{"compound": "α-cristobalite SiO2(101) with 4.9 single silanols per nm²", "system": "band of the Si-O stretch of OH bonded to Si (mixed with the motion of the slab's own bonds; 4 modes per cell) at the reacting site after the step O-HfCl3* + glycol → O-HfCl2(OCH2CH2OH)* + HCl (earlier: HfCl4 binds at O-H and loses Cl as HCl), 1.6 nm² cell", "method": "PBEsol", "remark": "not checked against measurements; another conformer than in r2SCAN+rVV10; the product may have lower forms", "IIR per cell (E ⊥ surface) [km/mol]": 63}
{"compound": "Ge(001)-(2×1) with its outermost layer of Si, otherwise H-terminated", "system": "band of the bend of H bonded to two Si (mixed with the bend of SiH bonded to two Ge; the higher in wavenumber of 2 such; one mode per cell) at the reacting site after the step Cl* + H* → HCl(g) (with both atoms from the first of two neighbouring top atoms that aren't dimerised (SiH-Cl and SiH-H); each site atom also has an outer H), computational cell 2.6 nm² in area", "method": "r2SCAN+rVV10", "remark": "not checked against measurements; the product may have lower forms", "IIR per cell (E ⊥ surface) [km/mol]": 1.8}